Crystal, System, Theory, Remark, Boron-11 quadrupole coupling constant (QCC) [MHz], η_EFG, Integrated spin magnetization in the atom's Voronoi volume [electrons], Atomic s spin population ρ_s (PAW sphere) [electrons], net p-electron spin within the atom's projector augmented-wave sphere [electrons]
c-BN, "B_i, charge +2, spin 1/2, about C3v symmetry, nucleus: B with 4 N at 1.53 to 1.60 Å, 2.33 Å from the atom with the most spin, mean of 3 alike", hybrid DFT (HSE06), this charge is never the stable one, 0.99, 0.67, 0.023, 0.004, 0.013